Simulation summary

crystal; space group; case; method; density of states N(E) averaged over approximately EF ± 0.4 eV [states/eV per atom]
La4NP2Bi; Cmcm; neutral Vac_P center, 32-atom supercell; DFT-HSE06; 0.251
Rh2Ni2AsP; P4mm; Bi_As center, site fraction 1/4; HISS; 0.114